First-principles data

r2SCAN meta-GGA run on HfPt2Au [I4/mmm], -1% biaxial strain in the (001) plane (remark: without LO-TO splitting) finished: highest Γ-point phonon frequency = 153 1/cm
MS-B86bl run on HfAuAg₂ [I4/mmm] finished: volume = 18 Å³/atom
AM05 run on Ga₃AlP₂As₂ [Pmm2], at 1 GPa finished: calculated minimum direct band gap = 1.328 eV
HSE06+D3 run on ClI [P2₁/c] finished: lowest optical-branch frequency at the BZ center (negative for an imaginary mode) = 11.51 1/cm
DFT (PBEsol) run on Mn4Fe2GeSi [P-4m2], at 16 GPa finished: near-Fermi-level density of states (DOS, window half-width ≈ 0.2 eV) = 0.361 states/eV per atom, spin polarization near EF = 56.73 %, maximum site-projected spin moment = 2.185 μ_B
RS-DDH run on CsSbCl₆ [R3̄], -2.4% biaxial strain in the (0001) plane finished: calculated bandgap = 4.7 eV
HSE06 hybrid DFT run on Hf₂N [P3̄m1] finished: near-Fermi-level density of states (DOS, window half-width ≈ 0.2 eV) = 0.498 states/eV per atom, average band velocity magnitude at EF = 4.246 10⁵ m/s
r2SCAN meta-GGA run on Cd₆HfO₈ [Fm3̄m] (remark: doubtful) finished: static εr = 16